## monoclinic Pb3Sn2S5(010) surface (C2/m), 8.2 Å thick film
PET-OMat-S (machine-learned potential) results
surface energy: 0.19 J/m²

## LaAg2Zn (R-3m), (11-20) surface, 4.6 Å film
rev-vdW-DF2 results
work function: 3.86 eV

## hexagonal Rb3OI(11-20) surface (P63/mmc), 7.7 Å thick film
MACE-MPA-0 (machine-learned potential) results
surface energy: 0.12 J/m²

## triiron aluminide, thin (10-10)-oriented layer, thickness ≈ 9 Å, indexed as {10-10} in the underlying hexagonal cell, Mn substituted for the outermost Fe
HSE06 results
calculated band gap: 0.00 eV

## orthorhombic BaZn2Ga5 (Immm)
PET-MAD-S 1.6 (machine-learned potential) results
shear modulus (Hill average): 22.85 GPa
Young's modulus (Hill average): 59.99 GPa
highest zone-centre vibration of the computed cell: 236.7 cm⁻¹
Poisson's ratio (Hill average): 0.312
longitudinal speed of sound in a polycrystal: 3.649 km/s
transverse speed of sound in a polycrystal: 1.906 km/s

## hexagonal Y2PtSi3 (P6/mmm), Zn-on-Si substitution (Zn_Si), 1-in-12 replacement
r2SCAN results
density of states within about 0.4 eV of the Fermi level: 0.348 states/eV per atom

## rhombohedral Sc4PdNi3 (R-3m), Au-on-Pd substitution (Au_Pd), 1-in-4 replacement
r2SCAN-L results
density of states within about 0.4 eV of the Fermi level: 0.702 states/eV per atom

## orthorhombic LaBiAl2O6 (Imm2)
HSE06 results
calculated widest gap near the Fermi level: 4.781 eV
calculated gap between filled and empty levels: 4.781 eV

## cubic Ti6Al2N (Fm-3m), Zr-on-Ti substitution (Zr_Ti), 1-in-24 replacement
HSE06 results
remark: doubtful: the cells may differ in a second way, such as a distortion that only some of them made, so their differences needn't come from the stated change
density of states within about 0.4 eV of the Fermi level: 0.619 states/eV per atom

## trigonal Zr2Ge (P31m), neutral missing Ge atom (v_Ge) (site 2 of 2), 27-atom simulation cell
HSE06 results
density of states within about 0.4 eV of the Fermi level: 0.489 states/eV per atom

## tetragonal PdNi2Zn3(110) surface (P4/mmm), 7.8 Å thick film
HSE06 results
remark: doubtful: it includes the strain energy of another functional's geometry
surface energy: 1.57 J/m²

## rhombohedral BaAu2Sn (R-3m)
MACE-MPA-0 (machine-learned potential) results
formation energy: -0.57 eV per atom